{"formula": "amorphous InGaZnO4 (cooled at 270 K/ps)", "case": "O atom (bonded to 3 In and 1 Zn; 3.43 Å from the defect) at an O vacancy holding one H (charge +1; as H on metal; the missing O was bonded to 1 In and 3 Zn; nearest metals Zn at 1.9 Å, Zn at 2.3 Å, In at 2.6 Å, Zn at 2.9 Å and Ga at 3.2 Å)", "xc": "r²SCAN", "remark": "such values missed their lab check; a learned potential made the glass; includes a lasting rearrangement of the glass", "NQCC C_Q for ¹⁷O [MHz]": 3.06, "η (EFG)": 0.27}